| Compound | Space group | Case | Theory | Remark | Result |
|---|---|---|---|---|---|
| gaseous Ni(C2Me2)(CO)3 | - | name: (2-butyne)tricarbonylnickel | binary-encounter-Bethe (BEB) theory on G0W0 levels//ωB97X-D3(BJ) | not checked against measurements | maximum total electron ionization cross section σ_max 23.0 Å²; peak position of the electron-impact ionization cross section 92 eV |
| elementary step Rh(hfac)* + H* → Rh* + Hhfac* on the Rh(100) surface | - | Hhfac: hexafluoroacetylacetone (enol), hfac: hexafluoroacetylacetonate | RPBE//rev-vdW-DF2 | this method puts whole depositions too far uphill; a bond is so stretched that an adsorbate may be little more than its pieces | reaction energy with each species adsorbed separately -0.16 eV |
| β-Si3N4(0001) with surface group densities of 6.0 nm⁻² for NH2 and 6.0 nm⁻² for NH | - | etch step (*N)TiF3 + HCl(g) → *NH + TiClF3(g) (HCl breaking the last Ti-N back bond; once the site has reacted with 2 HF; Ti in place of the reacting Si atom; the site also has a dative bond to *NH; the site also has a dative bond to *NH2), 1.50 nm² cell | transition-state theory on r²SCAN+rVV10 | this method missed its lab check on barriers; a higher saddle may lie on the way; a lower path may exist; a proton is already shared or passed in the adsorbed state; the reference surface relaxed to a lower form | base-10 logarithm of the first-order rate constant in s⁻¹ for reaction of the adsorbed reactant at 25 °C -55.0; base-10 logarithm of the first-order rate constant in s⁻¹ for reaction of the adsorbed reactant at 250 °C -25.6; base-10 logarithm of the first-order rate constant in s⁻¹ for reaction of the adsorbed reactant at 600 °C -9.9 |
| TiI* decomposition into Ti* and I* on the Al-terminated (110) surface of Al3Ti precovered with 10.7 C atoms per nm² | - | 1.4 nm² cell | optB88-vdW//rev-vdW-DF2 | the same calculation in rev-vdW-DF2 missed its lab check on clean surfaces' barriers; the surface itself rearranges; the layer has a lower arrangement that the search missed; may include a further rebuilding of the surface | reaction barrier measured from the adsorbed reactant 0.23 eV |
| monoclinic HfO2 | P21/c | Si on Hf's site next to W on Hf's site, charge -1, spin 1/2, about C1 symmetry, nucleus: W with 7 O at 2.04 to 2.18 Å, part of the defect and with the most spin | DD-PBE0 on HSE06 geometries | transition-metal guests' couplings missed their lab check; may be spin-contaminated; much of the isotropic part may be the PAW potential's error; the PAW potential made test molecules' isotropic parts too large; the orbital term is left out, and may be large; the isotropic part lacks core polarization | tungsten-183 isotropic HFCC -395 MHz |
| beta-Ga2O3 | C2/m | Li on Ga's site next to Zn on Ga's site, charge 0, spin 1/2, on the Ga site with 4 O at a mean 1.84 Å and the Ga site with 4 O at a mean 1.84 Å, about C1 symmetry, nucleus: Zn with 4 O at 1.87 to 2.13 Å, part of the defect, 3.2 Å from the atom with the most spin | DD-PBE0 on HSE06 geometries | the isotropic part lacks core polarization | ⁶⁷Zn isotropic hyperfine interaction A_iso -8.17 MHz; ⁶⁷Zn anisotropic hyperfine constant b (A∥ = a + 2b) -0.46 MHz |
| tetragonal WSi2 (tungsten silicide) | I4/mmm | vacancy-mediated migration of Ir, starting from Ir on Si's site and a vacancy of Si, whose lowest pair has Ir moved to W's site | r2SCAN meta-GGA | - | q_Bader(Ir) at the transition state -1.35 e; μ(Ir) at the transition state 0 Bohr magnetons; relaxation volume ΔV_rel at the transition state 4.9 Å3; minimum Ir-Si distance at the transition state 2.38 angstrom; minimum Ir-W distance at the transition state 2.54 angstrom |
| α-quartz GeO2 | P3_121 | complex of a vacancy on the Ge sublattice and Hf on the Ge site (V_Ge–Hf_Ge), in its lowest form at each charge | DD-r²SCAN | depends on the cell's size; not checked against measurements | V_rel (q = -1, EF = VBM) 1.1 Å3; ΔV_rel (q = -1, EF = EC) -6.4 Å3 |